First-principles data

| formula | space group | case | theory | result | experimental value |
|---|---|---|---|---|---|
| indium oxybromide | Pmmn | - | vdW-DF3-opt2 | ρ_calc 5.43 g/cc; E_compound − E_competing phases -1 meV/atom | - |
| AgHgSI | P212121 | - | r2SCAN+D3 | ρ_calc 6.30 g/cc; E_compound − E_competing phases 33 meV/atom | AgHgSI (high-temperature orthorhombic): density = 6.7 g/cm³ (X-ray density) |
| Be2MnI6 | Ibam | - | r2SCAN+U+rVV10 | ρ_calc 4.22 g/cc; E_compound − E_competing phases 43 meV/atom | - |
| alpha-LiFeO2-type lithium indium oxide | - | - | DFT (r2SCAN) | ρ_calc 5.86 g/cc; E_compound − E_competing phases -44 meV/atom; E_coh 4.36 eV atom⁻¹ | - |
| CaAlTeI2 | P3m1 | nonmagnetic calculation | r2SCAN+rVV10 | ρ_calc 4.13 g/cc; E_coh 3.53 eV atom⁻¹ | - |
| NaCuF5 | P21 | - | DFT (r2SCAN) | ρ_calc 3.60 g/cc; E_compound − E_competing phases 41 meV/atom; E_coh 3.14 eV atom⁻¹ | - |
| Fe2TaVO6 | R3 | - | DFT (r2SCAN) | ρ_calc 6.85 g/cc; E_coh 6.16 eV atom⁻¹ | - |
| Cs2BeCo2Se4 | P42/nnm | - | DFT (r2SCAN) | ρ_calc 4.83 g/cc; E_compound − E_competing phases 18 meV/atom; E_coh 3.60 eV atom⁻¹ | - |
| GdBiNb2O8 | C2 | - | DFT (r2SCAN) | ρ_calc 7.27 g/cc; E_compound − E_competing phases 9 meV/atom; E_coh 6.34 eV atom⁻¹ | - |
| LiV2F6 | P-31c | - | DFT (r2SCAN) | ρ_calc 3.80 g/cc; E_coh 5.02 eV atom⁻¹; electronic density of states at the Fermi level N(EF) 0.462 per eV per atom | - |
| UN2 | Fm-3m | - | DFT (PBE) | ρ_calc 12.02 g/cc; E_coh 6.94 eV atom⁻¹ | density = 11.799 g/cm³ (X-ray density) |
| CsTl3F4 | R3m | - | DFT (r2SCAN) | ρ_calc 6.95 g/cc; E_coh 3.41 eV atom⁻¹ | - |
| La2GaPS6 | Pc | - | DFT (r2SCAN) | ρ_calc 4.02 g/cc; E_compound − E_competing phases 50 meV/atom; E_coh 4.71 eV atom⁻¹ | - |
| Mg2MnGe2 | Cmcm | - | DFT (r2SCAN) | ρ_calc 4.48 g/cc; E_compound − E_competing phases 67 meV/atom; E_coh 3.10 eV atom⁻¹; electronic density of states at the Fermi level N(EF) 0.25 per eV per atom | - |
| KHBPO5 | Cc | - | DFT (r2SCAN) | ρ_calc 2.44 g/cc; E_compound − E_competing phases 20 meV/atom; E_coh 5.25 eV atom⁻¹ | - |
| HfCo2Si2 | I4/mmm | - | DFT (r2SCAN) | ρ_calc 8.96 g/cc; E_compound − E_competing phases -11 meV/atom; E_coh 5.72 eV atom⁻¹; electronic density of states at the Fermi level N(EF) 0.40 per eV per atom | - |
| Fr3SnBr5 | P4/mmm | - | r2SCAN+rVV10 | ρ_calc 4.74 g/cc; E_compound − E_competing phases 42 meV/atom | - |
| Mn2CoGe2 | Pnma | - | DFT (r2SCAN) | ρ_calc 7.31 g/cc; E_compound − E_competing phases 31 meV/atom; E_coh 3.96 eV atom⁻¹; electronic density of states at the Fermi level N(EF) 0.46 per eV per atom | - |
| TlYTe2 | P63/mmc | - | r2SCAN+rVV10 | ρ_calc 6.66 g/cc; E_compound − E_competing phases 7 meV/atom; E_coh 4.16 eV atom⁻¹ | TlYTe2 (α-NaFeO2 type, R-3m): density = 6.49 g/cm³ (X-ray density) |
| Pa2CoSb4 | P-4m2 | - | r2SCAN+rVV10 | ρ_calc 10.04 g/cc; E_coh 4.88 eV atom⁻¹; electronic density of states at the Fermi level N(EF) 0.324 per eV per atom | - |
| CaYCrO4 | Pc | - | r2SCAN+U | ρ_calc 4.75 g/cc; E_compound − E_competing phases 40 meV/atom | - |
| MnMoF6 | R-3 | - | DFT (r2SCAN) | ρ_calc 3.91 g/cc; E_coh 4.55 eV atom⁻¹ | - |
| Li4Si | P-3m1 | - | hybrid DFT (HSE06) | ρ_calc 0.98 g/cc | - |
| silver indium telluride | P-4m2 | - | r2SCAN+rVV10 | ρ_calc 5.94 g/cc; E_coh 3.02 eV atom⁻¹ | AgInTe2 (I-42d): cohesive energy = 2.68 eV per atom (heat of atomization); AgInTe2 (chalcopyrite, I-42d): density = 6.12 g/cm³ (X-ray) |
| erbium aluminate | Cmcm | - | DFT (r2SCAN) | ρ_calc 8.10 g/cc; E_compound − E_competing phases 113 meV/atom | - |
| BiBO2F2 | P3121 | - | DFT (PBE) | ρ_calc 5.42 g/cc; E_compound − E_competing phases 142 meV/atom; E_coh 5.02 eV atom⁻¹ | - |
| Sc6Tl2B | P-3m1 | - | DFT (r2SCAN) | ρ_calc 5.87 g/cc; E_compound − E_competing phases 38 meV/atom; E_coh 4.20 eV atom⁻¹; electronic density of states at the Fermi level N(EF) 0.50 per eV per atom | - |
| YTiGe | P4/nmm | - | r2SCAN+rVV10 | ρ_calc 5.55 g/cc; E_compound − E_competing phases -49 meV/atom; E_coh 5.27 eV atom⁻¹; electronic density of states at the Fermi level N(EF) 0.37 per eV per atom | - |
| Cs4ZrSe4 | I-42m | - | DFT (PBE) | ρ_calc 2.78 g/cc; E_coh 3.46 eV atom⁻¹ | - |
| Zr4Pt2N | Fd-3m | - | DFT (r2SCAN) | ρ_calc 10.43 g/cc; E_compound − E_competing phases 1 meV/atom; E_coh 6.87 eV atom⁻¹; electronic density of states at the Fermi level N(EF) 0.20 per eV per atom | - |
| OsVF8 | C2/m | - | r2SCAN+U | ρ_calc 4.48 g/cc | - |
| La2Ni2O5 | C2/c | - | DFT (r2SCAN) | ρ_calc 6.96 g/cc; E_compound − E_competing phases 31 meV/atom; E_coh 6.01 eV atom⁻¹ | - |